First-principles data

[r²SCAN] CaF2 (Fm-3m, No. 225), P at the F position (P_F): shortest P–Ca bond length, q = -2 = 2.52 Å, off-centre displacement of the P atom at charge -2 = 0.70 Å